Calculated properties

| compound | theory | remark | energy of adsorption (negative = exothermic) [eV] | formation energy w.r.t. H2O(g) + CH4(g) + H2(g) [eV] |
|---|---|---|---|---|
| cyclo-C(CO)CHCHCHCH_ads at the Rh(100) surface | optB88-vdW//rev-vdW-DF2 | the same calculation in rev-vdW-DF2 missed its lab check | -3.79 | 5.28 |